Calculated properties

formula & symmetry & functional & remark & result \\
\hline
Li3LuAs2 & P-3m1 & DFT-HSE06 & without LO-TO splitting & ω_max(Γ) 457 1/cm \\
BeZn6Te7 & R3 & PET-OMAD-S (machine-learned potential) & - & mean atomic volume 27.1 Å³ per atom \\
ZrHf2S & Cmcm & DFT-HSE06 & - & theoretical VBM–CBM gap 0.00 eV \\
CdZnSnSe4 & I-4 & DFT-PBEsol & - & harmonic mean of the directional hole effective masses 0.209 m0 \\
C14H12Ag2F6N4O4 & P-1 & r2SCAN+D3(BJ) & doubtful & harmonic mean of the directional hole effective masses 2.925 m0 \\
Zn3PrBi2 & P-3m1 & SOGGA & - & magnetic moment 0.42 μ_B/atom \\
CsLiGeF6 & P312 & DFT-HSE06 & - & theoretical min. direct gap 8.523 eV; harmonic mean of the directional hole effective masses 2.815 m0 \\
FeInO4 & I41md & DFT-HSE06 & doubtful: this method may have relaxed the cell to another structure than the given one & E_f -1.04 eV/atom \\